First-principles data

formula	space group	functional	m(Pu) [μB]	m(Te) [μB]
rhombohedral RbPuTe2	R-3m	r²SCAN+rVV10	4.97	-0.08